{"formula": "RbPN2", "sg": "Fd-3m, #227", "xc": "PBEsol+D3(BJ)", "remark": "doubtful: it includes the strain energy of another functional's geometry", "E_form [eV per atom]": -0.71}
{"formula": "ScGaAl3As5", "sg": "Imm2, #44", "xc": "r²SCAN+rVV10", "E_form [eV per atom]": -0.64}
{"formula": "KRb3Cl4F4", "sg": "Amm2, #38", "xc": "SG4", "remark": "doubtful: it includes the strain energy of another functional's geometry", "E_form [eV per atom]": -1.78}
{"formula": "Fr2Rb6TeSe3", "sg": "Fmm2", "xc": "MS0", "E_form [eV per atom]": -1.14}
{"formula": "ScCu4Al", "sg": "F-43m", "xc": "WC", "E_form [eV per atom]": -0.32}
{"formula": "V5RuSi2", "sg": "P-4m2, #115", "xc": "LDA", "remark": "doubtful: it includes the strain energy of another functional's geometry", "E_form [eV per atom]": -0.63}
{"formula": "GdInAl3", "sg": "I4mm, #107", "xc": "r2SCAN", "remark": "not the ground state", "E_form [eV per atom]": -0.22}
{"formula": "tetragonal copper tetraiodomercurate", "xc": "HSE06", "E_form [eV per atom]": -0.47}
{"formula": "TiTaMg2", "sg": "P4/mmm, #123", "xc": "SCAN+rVV10", "remark": "doubtful: it includes the strain energy of another functional's geometry", "E_form [eV per atom]": 0.25}
{"formula": "LuInN2", "sg": "I4_1/amd, #141", "xc": "PBEsol", "E_form [eV per atom]": -0.88}
{"formula": "V2Ir3Si", "sg": "P4/mmm", "xc": "PBEsol", "E_form [eV per atom]": -0.56}
{"formula": "MgNi2O3", "sg": "C2/m, #12", "xc": "WC", "remark": "doubtful: it includes the strain energy of another functional's geometry", "E_form [eV per atom]": -1.48}
{"formula": "Pd3PtS8", "sg": "P-3m1, #164", "xc": "SevenNet-0 (machine-learned potential)", "remark": "doubtful: it includes the strain energy of another functional's geometry", "E_form [eV per atom]": -0.17}
{"formula": "ZrTiMoN3", "sg": "P312, #149", "xc": "PBEsol", "E_form [eV per atom]": -1.27}
{"formula": "NaICl2", "sg": "P63/mmc", "xc": "r²SCAN+D4", "remark": "doubtful: it includes the strain energy of another functional's geometry", "E_form [eV per atom]": -1.24}
{"formula": "ZrPtS3Se", "sg": "Cm, #8", "xc": "TM", "remark": "doubtful: it includes the strain energy of another functional's geometry", "E_form [eV per atom]": -0.92}
{"formula": "Zr2V2W3", "sg": "R-3m, #166", "xc": "HSE06", "E_form [eV per atom]": 0.14}
{"formula": "CaS3 (calcium trisulfide)", "sg": "Aea2, #41", "xc": "MACE-MPA-0 (machine-learned potential)", "remark": "doubtful: it relaxed to a cell whose proportions differ from the given one's by over 8%", "E_form [eV per atom]": -0.95}
{"formula": "Cd4Te3S", "sg": "P-43m, #215", "xc": "WC", "remark": "doubtful: it includes the strain energy of another functional's geometry", "E_form [eV per atom]": -0.40}
{"formula": "ScSbS2", "sg": "C2/c, #15", "xc": "HSE06", "remark": "doubtful: it includes the strain energy of another functional's geometry", "E_form [eV per atom]": -1.29}
{"formula": "Y2IrSi2", "sg": "P4/mbm, #127", "xc": "HSE06", "E_form [eV per atom]": -1.08}
{"formula": "CdPbPAs", "sg": "R3m, #160", "xc": "r2SCAN", "E_form [eV per atom]": -0.02}
{"formula": "MgZr3C", "sg": "Pm-3m, #221", "xc": "LDA", "E_form [eV per atom]": -0.37}
{"formula": "Hf4ZnGeC2", "sg": "P-6m2", "xc": "r2SCAN", "E_form [eV per atom]": -0.78}
{"formula": "EuAg3Ga", "sg": "I4mm, #107", "xc": "r2SCAN", "E_form [eV per atom]": -0.25}
{"formula": "CdBe2STe2", "sg": "C222, #21", "xc": "rSCAN", "remark": "doubtful: it includes the strain energy of another functional's geometry", "E_form [eV per atom]": -0.31}
{"formula": "FrAu3S2", "sg": "P-3m1, #164", "xc": "SCAN+rVV10", "E_form [eV per atom]": -0.59}
{"formula": "PbZn4Se2Te3", "sg": "R3m, #160", "xc": "r²SCAN+SOC", "remark": "doubtful: it includes the strain energy of another functional's geometry", "E_form [eV per atom]": -0.54}
{"formula": "Rb2K2AuICl2", "sg": "P2/m, #10", "xc": "MACE-MPA-0 (machine-learned potential)", "E_form [eV per atom]": -1.48}
{"formula": "HfPt2Au", "sg": "I4/mmm, #139", "xc": "PET-MAD-S 1.6 (machine-learned potential)", "E_form [eV per atom]": -0.92}
{"formula": "CsRbTeF4Br2", "sg": "I-4m2, #119", "xc": "LDA", "remark": "doubtful: it includes the strain energy of another functional's geometry", "E_form [eV per atom]": -2.15}
{"formula": "LaAu2Ag2", "sg": "I4/mmm, #139", "xc": "r2SCAN", "E_form [eV per atom]": -0.49}